According to DFT (r2SCAN), oxygen vacancy (V_O) close to the interface between amorphous SiO2 and amorphous InGaZnO4 (model 2) (depth in a-InGaZnO4 = 6.6 Å, relative to interface 1) (remark: one site in one model; a metastable level in HSE06; the glass itself may hold the carrier; the same calculation in HSE06 missed its lab check) has a (+1/0) charge transition level above the VBM of amorphous InGaZnO4 of 1.12 eV. At the HISS level, interstitial-type H defect near the boundary of non-crystalline HfO2 on non-crystalline InGaZnO4 (amorphous HfO2 layer, 1.3 Å away from interface 1, bonded to 1 oxygen when the charge is +1 and to 2 hafnium when it is -1) (remark: one site in one model; one charge is only metastable; includes a wider rearrangement of the stack; its depth differs with its charge; the same calculation in HSE06 missed its lab check) shows a (+1/-1) charge transition level above the VBM of amorphous InGaZnO4 of 4.35 eV.